First-principles data

SCAN+rVV10 predicts that CuCd2GaTe4 (space group I-42m) has a V/N of 30.4 A^3/atom.
r2SCAN+D3(BJ) predicts that chalcopyrite copper gallium telluride (remark: doubtful) has a ⟨ε∞⟩ of 11.48 and an isotropically averaged refractive index n(λ → ∞) of 3.388. Measurements on CuGaTe2 (I-42d) find an electronic permittivity of 8 (298 K, from refractive index squared) and a refractive index of 2.83 (at 2480 nm).
r2SCAN predicts that Rb3Ag2AuCl6 (space group C2/m) (on the lattice of K3Ag2AuCl6) has a calculated energy band gap of 3.95 eV.
r2SCAN predicts that Ta2V2WMn (space group P4mm) has a mean density of states in a window of roughly ±0.2 eV centred on EF of 0.757 states/eV per atom.